formula; symmetry; theory; result
C21H14N2OS; P-1; r2SCAN+rVV10; "electron effective mass at 3° from the a axis 4.5 m_0; effective mass of electrons at an angle of 9° to the normal of the ab plane 8.4 m_0"
SrTa2O6; C2/m; DFT-r2SCAN; "electron effective mass along [010] 0.60 m_0; effective electron mass along a* 1.8 m_0; electron m* (∥ c) 6.1 m_0"
IrPtCa2O6; C2/m; DFT-r2SCAN; "effective mass of electrons at an angle of 2° to the normal of the ab plane 33 m_0; electron effective mass along [010] 44 m_0"
C16H10CdN6S2; P-1; r2SCAN+rVV10; "electron effective mass at 16° from the a axis 4.0 m_0; conduction-band effective mass at 14° to the b direction 14 m_0"
CaCrF6; R-3; r2SCAN+U; "m_e* in the ab plane 9.7 m_0; electron m* (∥ c) 11 m_0"
TaHSeS; R3m; r2SCAN+rVV10; "m_e* in the ab plane 0.68 m_0; electron m* (∥ c) 0.58 m_0"
Be2MgBr6; C2/c; r2SCAN+rVV10; "conduction-band effective mass 11° off the bc-plane normal 0.34 m_0; electron effective mass along [010] 0.36 m_0; m_e* (11° from [001]) 0.50 m_0"
Pb2ZnO2I2; C2/m; r2SCAN+rVV10; "electron effective mass along [010] 0.38 m_0; effective mass of electrons at an angle of 6° to the normal of the ab plane 0.47 m_0; electron effective mass at 6° from the a axis 0.53 m_0"
Mn4SiO7TeBr2; P21/m; r2SCAN+U+rVV10; "electron effective mass at 3° from the a axis 7.6 m_0; electron effective mass along [010] 12 m_0; effective mass of electrons at an angle of 3° to the normal of the ab plane 28 m_0"
LiFr2Br3; Cmcm; r2SCAN+rVV10; "electron m* (∥ c) 0.32 m_0; electron effective mass m_e* along the a direction 0.33 m_0; electron effective mass along [010] 0.34 m_0"
HfAg2NaF8; P2/m; r2SCAN+rVV10; electron effective mass along [010] 40 m_0
HgBiKS3; P21/m; r2SCAN+rVV10; "electron effective mass along [010] 0.21 m_0; conduction-band effective mass 9° off the bc-plane normal 1.3 m_0; m_e* (9° from [001]) 4.3 m_0"
Ti2NdLiO6; Pmc21; DFT-r2SCAN; "electron effective mass along [010] 2.8 m_0; electron m* (∥ c) 3.2 m_0; electron effective mass m_e* along the a direction 6.4 m_0"
Ta2Ac3N5S2; I4/mmm; DFT-r2SCAN; m_e* in the ab plane 0.14 m_0
Ba5SrS6; C2/m; r2SCAN+rVV10; "electron effective mass along [010] 0.45 m_0; electron mass transverse to that direction 0.44 m_0"
C15H12Br2N2O3; Cc; r2SCAN+rVV10; "electron effective mass along [010] 1.0 m_0; electron effective mass at 2° from the a axis 2.1 m_0"